Simulation summary

harmonic transition-state theory on rev-vdW-DF2 predicts that the reaction MoO2(acac)2* → MoO2(CH3C(O)CC(CH3)O)(acac)* + H* on Mo(110) precovered with 14.3 Al per nm² (1.75 nm² cell, acac: acetylacetonate) (remark: this method missed its lab check on clean surfaces' barriers; the barrier may be too high, as the path starts above the reactants' lowest state; may be too fast, as any rise to the separated fragments isn't counted) has a log10 of the forward rate constant in s⁻¹ (200 °C) of 4.4, a log10 of the forward rate constant in s⁻¹ (300 °C) of 6.0, a log10 of the forward rate constant in s⁻¹ (400 °C) of 7.2 and a log10 of the reaction probability per collision from the gas (300 °C) of 0.0. HSE06 on r²SCAN geometries gives an O atom (bonded to 3 Ga; 3.95 Å from the defect) at interstitial H (charge +1; as a hydroxyl; nearest metals Zn at 2.4 Å, Ga at 2.6 Å, In at 2.7 Å, Ga at 2.9 Å and Ga at 3.3 Å) in amorphous In-Ga-Zn-O (In:Ga:Zn = 1:4:1) (remark: such values missed their lab check; a learned potential made the glass) a quadrupole coupling C_Q of ¹⁷O of 6.66 MHz. r²SCAN+rVV10 gives Pca2₁ Hf0.25Zr0.75O2 with 6.25% Ti on the cation sites (stress-free, one quasi-random Zr23Hf7Ti2O64 cell, uniform polarization reversal with the polar and spacer layers swapping roles) (remark: this method missed its lab check; another path to the same state is lower; real films switch at far lower fields) an intrinsic coercive field from the path's steepest slope (forward) of 13.2 MV/cm and an intrinsic coercive field from the path's steepest slope (backward) of 13.4 MV/cm. r²SCAN+rVV10//rev-vdW-DF2 predicts that CHOH on (111)-oriented iridium with a preadsorbed MeCp density of 1.9 × 10¹⁴ cm⁻² (1.61 nm² cell) (remark: the same calculation in rev-vdW-DF2 missed its lab check on clean surfaces; the clean surface's cell may differ in width) has a change in adsorption energy from the clean surface (positive if weaker) of 0.20 eV. optB88-vdW on rev-vdW-DF2 geometries gives an ordered monolayer of C6H6O (R-OH → RO* + H*, R = phenyl, H* on a surface anion) on unpassivated (110) face of rutile-structured TiO2 (5.23 molecules per nm², 2 per cell) (remark: this kind of calculation missed its lab check; sensitive to the slab's thickness; such changes were mostly too negative; not every molecule is bonded to the surface; protons moved, so the layer isn't quite the equation's product) a change in work function on coating (the step in the vacuum level, with no band bending) of -1.37 eV. r²SCAN predicts that an O atom (bonded to 3 In and 1 Ga; 2.90 Å from the defect) at an O vacancy holding two H (charge 0; as two H on metals; the missing O was bonded to 1 In and 2 Ga; nearest metals Ga at 2.0 Å, Ga at 2.1 Å, In at 2.4 Å, In at 2.9 Å and Ga at 3.6 Å) in amorphous In-Ga mixed oxide with a molar In-to-Ga ratio of 2:1 (remark: not checked against measurements; a learned potential made the glass; with the core hole its sign may differ) has an initial-state O 1s binding-energy shift (relative to its element's mean in the defect-free film) of 0.62 eV and an initial-state O 1s binding-energy shift (relative to the same atom without the defect) of 0.01 eV. r²SCAN-D4/SMD//B3LYP-D4 gives the aqueous reaction HCl + Al(OH)2(PH2)(H2O) → PH3 + AlCl(OH)2(H2O) (undissociated molecules at 1 mol/L in pure water, no explicit solvent) (remark: checked against only a few measurements) a Gibbs energy of reaction at 25 °C of -129.9 kJ/mol. r²SCAN on HSE06 geometries predicts that a pair made of a substitutional zirconium impurity at the hafnium site and a substitutional zirconium impurity at the hafnium site in polar orthorhombic hafnium(IV) oxide [Pca21] (charge -1, spin 1/2, about C1 symmetry, nucleus: Zr with 7 O at 2.08 to 2.40 Å, part of the defect, 3.23 Å from the atom with the most spin) (remark: not checked against measurements; the electron may be partly the host's own) has a quadrupole coupling eQVzz/h of ⁹¹Zr of -15.8 MHz. r²SCAN gives an O atom (bonded to 2 Ga and 1 Zn; 3.66 Å from the defect) at an O vacancy holding one H (charge -1; as H on metal; the missing O was bonded to 2 Ga and 1 Zn; nearest metals Ga at 1.4 Å, Ga at 1.8 Å, Zn at 2.8 Å, Ga at 3.2 Å and Ga at 3.3 Å) in amorphous Ga-Zn oxide (Ga:Zn = 5:1) (remark: not checked against measurements; a learned potential made the glass; metals trap two of the electrons; without the cell's charged background, about 0.2 eV higher per unit of positive charge; with the core hole its sign may differ) an initial-state O 1s binding-energy shift (relative to its element's mean in the defect-free film) of -0.39 eV and an initial-state O 1s binding-energy shift (relative to the same atom without the defect) of -0.38 eV. r²SCAN+rVV10 predicts that rutile TiO2 with 1 Mg for Ti and 2 Sb for Ti in 16 formula units (lowest arrangement found, stress-free, space group Cm) (remark: not checked against measurements; the rutile cell can't hold a distortion that may lower it; its symmetry isn't settled) has an effective coordination number of Sb of 6, a largest displacement of Sb from its ideal site of 0.05 Å, a mean bond length of Mg of 2.030 Å, a shortest bond of Mg of 2.020 Å, an effective coordination number of Mg of 6 and a largest displacement of Mg from its ideal site of 0.02 Å. r²SCAN+rVV10 predicts that the band of the wag of AsH2 bonded to Ge (one mode per cell) at the reacting site after the step AsH3(g) → AsH2* + H* (at the two atoms of one dimer (bare Ge and bare Ge)) on clean Si(001)-2×1, with its top two layers of Ge (2.4 nm² cell) (remark: the product may have lower forms) has a harmonic wavenumber of 589 cm-1 and a harmonic wavenumber with D in place of H of 425 cm-1. HSE predicts that a pair made of silicon on the nitrogen site and a substitutional germanium impurity at the silicon site in β-trisilicon tetranitride (charge +2, spin 1/2, on the N site with 3 Si at a mean 1.74 Å, about Cs symmetry, nucleus: N with 3 Si at 1.73 to 1.74 Å, 3.32 Å from the atom with the most spin, mean of 2 alike) has an isotropic ¹⁴N hyperfine coupling a of 12.8 MHz, an axial ¹⁴N hyperfine coupling b (A∥ = a + 2b) of 1.75 MHz, a quadrupole coupling eQVzz/h of ¹⁴N of -2.34 MHz, a field-gradient asymmetry η of 0.02, a net spin on the atom (in its Voronoi cell) of 0.036 electrons and a net s spin on the atom (in its PAW sphere) of 0.004 electrons. HSE06+D3(BJ) gives an O vacancy near the interface of amorphous SiO2 on monolayer MoS2 (5.1 Å into the amorphous SiO2 from interface 1, at a site bonded to 2 Si) (remark: one site in one model; a metastable level; not converged with the cell's size; this method missed its lab check; includes rebonding) a mass-weighted displacement ΔQ between the charge states (+2/+1) of 12.4 amu^½ Å. r²SCAN+rVV10 predicts that the reaction O-H* + SiHMe(OEt)2 → O-SiHMe(OEt)* + EtOH (first ligand exchange) on α-cristobalite SiO2(101) slab with 4.9 single Si–OH groups per square nanometer of surface (1.63 nm² cell) has a zero-point correction to the activation barrier (from the adsorbed state) of -0.08 eV, a zero-point correction to the transition-state energy (relative to the separated reactants) of -0.06 eV, a zero-point correction to the adsorption energy before reaction of 0.02 eV and a zero-point correction to the reaction energy (from the separated reactants to the separated products) of 0.00 eV. LAK on r²SCAN geometries predicts that a Zn atom (bonded to 4 O; 3.68 Å from the defect) at interstitial H (charge -1; as H on metal; nearest metals Ga at 1.6 Å, Zn at 2.3 Å, Zn at 2.4 Å, Ga at 2.7 Å and Zn at 3.1 Å) in amorphous In-Ga-Zn-O (In:Ga:Zn = 1:3:2) (remark: such values missed their lab check; a learned potential made the glass; usually not the lowest form at this charge) has a quadrupole coupling C_Q of ⁶⁷Zn of 27.7 MHz. LC-ωPBE-D3(BJ)/SMD//B3LYP-D4 gives acid attack by aqueous H3O⁺ on the silicon nitride model cluster SiF3-NHSiF3 with hydrolysis of its Si–N bond (3 further explicit waters, etchant at 1 mol/L, associative path) (remark: this method missed its lab check; probably too high, as the hydronium must stay beside the bond) a Gibbs energy of the fourth transition state relative to the separated reactants (Si-N breaks, 25 °C) of 35.2 kJ/mol and a Gibbs energy of the product complex relative to the separated reactants (25 °C) of 16.4 kJ/mol.